DFT results

With MACE-MPA-0 (machine-learned potential), we obtain for neutral antisite Ga on the W sublattice in WCo<sub>2</sub>Ga in No. 123 (vs. pure elements, 32 atoms/cell) a defect formation energy of 0.05 eV.
Calculations on neutral antisite Si on the Sn sublattice (next to 1 Ge, 1 Si and 2 Sn) in Sn<sub>5</sub>Ge<sub>4</sub>Si<sub>3</sub> in No. 8 (vs. pure elements, 36 atoms/cell) with OFR2 (remark: doubtful: it includes the strain energy of another functional's geometry) yield a defect formation energy of -0.23 eV.
Calculations on a neutral Sr vacancy in Sr3InO in Pm-3m (40-atom cell, from the pure elements) with DFT (PBEsol) (remark: doubtful) yield a defect formation energy of 1.75 eV.
With HSE06 hybrid DFT, we obtain for a neutral Sr monovacancy (site 1 of 3) in Sr<sub>3</sub>CaFe<sub>4</sub>O<sub>12</sub> in No. 38 (vs. pure elements, 40 atoms/cell) (remark: doubtful: it includes the strain energy of another functional's geometry) a defect formation energy of 9.55 eV.
Calculations on a neutral F monovacancy in LiSrZnF<sub>6</sub> in No. 149 (vs. pure elements, 27 atoms/cell) with SOGGA11 (remark: doubtful: it includes the strain energy of another functional's geometry) yield a defect formation energy of -0.02 eV.
Calculations on a neutral Li monovacancy in lithium strontium orthosilicate in No. 121 (vs. pure elements, 32 atoms/cell) with r2SCAN-L (remark: doubtful: it includes the strain energy of another functional's geometry) yield a defect formation energy of 4.41 eV.
Calculations on a neutral Ti monovacancy (site 2 of 3) in Ti<sub>5</sub>MoCo<sub>4</sub> in No. 123 (vs. pure elements, 40 atoms/cell) with r2SCAN+rVV10 yield a defect formation energy of 2.79 eV.
Calculations on a neutral Ta-on-Sn antisite in TaSn2 in P3112 (27-atom cell, Ta-rich) with MACE-MPA-0 (machine-learned potential) yield a defect formation energy of 0.64 eV.
With HSE06 hybrid DFT, we obtain for a neutral N monovacancy in TaVN in No. 156 (vs. pure elements, 27 atoms/cell) (remark: doubtful: it includes the strain energy of another functional's geometry) a defect formation energy of 2.56 eV.
With r2SCAN+SOC, we obtain for neutral interstitial Mg in Mg<sub>3</sub>Zn<sub>4</sub>S<sub>5</sub>Se<sub>2</sub> in No. 160 (vs. pure elements, 42 atoms/cell) (remark: doubtful: it includes the strain energy of another functional's geometry) a defect formation energy of 1.79 eV.
With r2SCAN meta-GGA, we obtain for neutral antisite Al on the Si sublattice in Ca<sub>4</sub>Al<sub>3</sub>Si in No. 25 (vs. pure elements, 32 atoms/cell) a defect formation energy of 0.86 eV.
Calculations on a neutral P monovacancy (site 8 of 8) in Ta<sub>3</sub>W<sub>2</sub>Mo<sub>3</sub>P<sub>8</sub> in No. 6 (vs. pure elements, 32 atoms/cell) with r2SCAN+SOC (remark: doubtful: it includes the strain energy of another functional's geometry) yield a defect formation energy of 3.55 eV.
With DFT (PBEsol), we obtain for a neutral Sc monovacancy in ScAl<sub>2</sub>Si in No. 119 (vs. pure elements, 36 atoms/cell) (remark: doubtful) a defect formation energy of 2.29 eV.
Calculations on a neutral La monovacancy in LaAuS<sub>2</sub> in No. 57 (vs. pure elements, 32 atoms/cell) with r2SCAN+D3(BJ)-ATM yield a defect formation energy of 8.71 eV.
With SOGGA11, we obtain for neutral antisite Li on the Zr sublattice in LiZrRhSn in No. 216 (vs. pure elements, 32 atoms/cell) (remark: doubtful: it includes the strain energy of another functional's geometry) a defect formation energy of 1.67 eV.
Calculations on neutral interstitial Sb in Y<sub>6</sub>Bi<sub>2</sub>Sb<sub>3</sub>Te in No. 12 (vs. pure elements, 36 atoms/cell) with DFT (PBEsol) yield a defect formation energy of 3.57 eV.